DFT results

## Hf3Rh2NiGa3 [P31m], neutral Rh vacancy, 27-atom cell
HSE06 hybrid DFT results
density of states N(E) averaged over approximately E$_{F}$ ± 0.4 eV: 0.397 states/eV per atom

## ordered CaMg$_{1.5}$Zn$_{0.5}$ [R-3m], Au-for-Zn substitution, 1/4 substitution
DFT (PBEsol) results
density of states N(E) averaged over approximately E$_{F}$ ± 0.4 eV: 0.656 states/eV per atom

## AuCu3 [Pmmm]
r2SCAN meta-GGA results
calculated electronic band gap: 0.00 eV
lab value: AuCu3 (Fm-3m): band gap 0 eV (a metal, no gap)

## AmOCl (101) surface [P4/nmm], 13.6 Å thick film
r2SCAN meta-GGA results
maximum atom-resolved spin moment: 5.466 μ_B

## LaPtAlO6 [P312], neutral O vacancy, 27-atom cell
DFT (PBEsol) results
density of states N(E) averaged over approximately E$_{F}$ ± 0.4 eV: 0.588 states/eV per atom

## Zr$_{3}$C$_{2}$O [C2/m]
r2SCAN meta-GGA results
density of states N(E) averaged over approximately E$_{F}$ ± 0.4 eV: 0.255 states/eV per atom

## Ca$_{3}$Sn$_{2}$PbHg$_{3}$O$_{6}$Cl$_{6}$ [Cm]
MACE-MPA-0 (machine-learned potential) results
B$_{0}$: 39 GPa

## Ni3Zn4 [P63/m]
r2SCAN meta-GGA results
lattice parameter along the a axis: 6.821 Å
c-axis length: 4.150 Å

## Ba$_{3}$ScNb$_{2}$O$_{9}$ [P-3m1], Ca-for-Ba substitution (site 2 of 2), 1/6 substitution
DFT (PBEsol) results
lattice parameter along the a axis: 5.749 Å
c-axis length: 7.047 Å
⟨d$_{NN}$⟩ (dopant site, 12-fold coordination): 2.864 Å
volume change per atom: -1.564 %

## MgZn$_{2}$WN$_{4}$ [I-42m]
DFT (PBEsol) results
enthalpy of formation: -0.53 eV atom⁻¹

## PtNi$_{3}$GeSi$_{3}$ [R3], As-for-Ge substitution, 1/4 substitution
DFT (PBEsol) results
remark: doubtful: the average over energy may be far from the value at the Fermi level itself, and can even change the other way
density of states N(E) averaged over approximately E$_{F}$ ± 0.4 eV: 0.408 states/eV per atom

## Mg$_{3}$Cd$_{3}$S$_{2}$Te$_{4}$ [P1], Se-for-Te substitution (site 3 of 4), 1/12 substitution
r2SCAN meta-GGA results
substitution energy E$_{sub}$: -0.53 eV